Calculated properties

Compound & Case & Functional & Deformation energy of the sheet [eV] \\
\hline
lone silver atom on a free-standing one-layer 1H-WSe₂ membrane with one missing Se atom in the top face & at the first-order saddle point of the penetration path & r2SCAN+rVV10 & 6.07 \\
one Re atom on free-standing monolayer 1T-PtSe2 with one Se vacancy in the upper face & at the transition state for passing through & r2SCAN+rVV10 & 3.52 \\